Simulation summary

| Crystal | Case | Functional | Remark | Nuclear quadrupole coupling constant C_Q of ⁶⁷Zn [MHz] | Asymmetry parameter η of the electric field gradient tensor |
|---|---|---|---|---|---|
| amorphous InGaZnO4 (a-InGaZnO4) | Zn atom (bonded to 3 O and 1 H; to 4 O without the defect; 1.69 Å from the defect) at interstitial H (charge -1; as H on metal; nearest metals Zn at 1.7 Å, Zn at 1.7 Å, Ga at 2.8 Å, Zn at 3.4 Å and Ga at 3.5 Å) | r²SCAN | such values missed their lab check; a learned potential made the glass; usually not the lowest form at this charge; includes a lasting rearrangement of the glass; the sign means little, as η is near 1 | -21.1 | 0.97 |